We ran GAM on intermetallic Ni₅InSn₂ in Cmmm (remark: doubtful: it includes the strain energy of another functional's geometry) and found that its ΔH_mix relative to Ni₅In₃ (Cmmm) and Ni₅Sn₃ (Cmmm) is -8.804 meV/atom.